Computed values

Compound	Case	Method	Remark	Partial charge of the reacting W atom at the transition state from Bader analysis [e]	Partial charge of the reacting Mo atom at the transition state from Bader analysis [e]	Partial charge of the reacting H atom at the transition state from Bader analysis [e]
bare tungsten(110)	reaction MoCp2H2 → MoH(C5H5)2* + H* (MoCp2H2 = bis(cyclopentadienyl)dihydridomolybdenum) at a full inhibitor layer of butanethiol (bound by BuSH → C4H9* + S* + ½ H2; 2.7 per nm²), less one molecule per cell,, lateral cell area: 1.48 nm²	r2SCAN+rVV10	the inhibitors move aside, over an unknown barrier	0.14	0.93	-0.37